First-principles data

| Crystal | Case | Functional | Remark | E_TS relative to the gas-phase reactant [eV] |
|---|---|---|---|---|
| loss of one H atom from adsorbed Si2H6 to the Mo(110) surface, leaving SiH3SiH2* and H*, at a fluorine precoverage of 7.1 atoms per nm² | 1.12 nm² cell | optB88-vdW//rev-vdW-DF2 | the same calculation in rev-vdW-DF2 missed its lab check on clean surfaces' barriers; the barrier may be far too high, as the path may not begin at the reactant's lowest pose; the layer rearranges into a higher form than its reference, and a lower one may exist | -1.75 |
| the reaction Ru(tmm)(CO)3* → Ru(CO)3* + tmm* on Ru(0001) precovered with 3.8 NH per nm² | 1.59 nm² cell, tmm: trimethylenemethane | r²SCAN+rVV10//rev-vdW-DF2 | the same calculation in rev-vdW-DF2 missed its lab check on clean surfaces' barriers; the barrier may be too high, as the path starts above the reactants' lowest state; DFT didn't follow the whole path | -2.46 |
| Rh(111) surface reaction *Rh(acac)3 → *Rh(acac)2 + *acac | acac: acetylacetonate | RPBE//rev-vdW-DF2 | only an estimate, as no saddle converged | 2.39 |
| the reaction BF3* → BF2* + F* on Ir(111) | - | RPBE//rev-vdW-DF2 | - | 1.25 |
| surface reaction SiCl3N(C(CH3)(NCH(CH3)2))(CH(CH3)2)(ads) → SiCl2N(C(CH3)(NCH(CH3)2))(CH(CH3)2)(ads) + Cl(ads) on CoSi2(111) (Si termination) | - | optB88-vdW//rev-vdW-DF2 | the same calculation in rev-vdW-DF2 missed its lab check | 0.58 |
| reaction Al(CH3)2Cl* → Al(CH3)2* + Cl* on Al-terminated θ-CuAl2(001) precovered with 2.2 acac per nm² | 1.83 nm² cell, acac: acetylacetonate | rev-vdW-DF2 | this method missed its lab check on clean surfaces' barriers; the layer has a lower arrangement that the search missed; the saddle has no imaginary mode on a rigid slab; the surface itself rearranges; any barrier to entering the layer is left out | -0.73 |
| reaction SiH3I* → SiH2I* + H* on Ru/Si-terminated CsCl-type RuSi(110) | - | RPBE//rev-vdW-DF2 | it probably has a faster way to split | -0.58 |
| CH3CH2CH3(ads) → CH3CH2CH2(ads) + H(ads) on hexagonal MoSi2(10-11) (Si termination) | - | RPBE//rev-vdW-DF2 | - | 1.92 |
| reaction Ni(iPr-amd)2* → Ni(CH3CH(CH2)NC(CH3)NCH(CH3)CH3)(iPr-amd)* + H* on Al/Ni-terminated NiAl(110) precovered with 0.6 iPr-amd per nm² | 1.64 nm² cell, iPr-amd: N,N'-diisopropylacetamidinate | r²SCAN+rVV10//rev-vdW-DF2 | the same calculation in rev-vdW-DF2 missed its lab check on clean surfaces' barriers | -1.02 |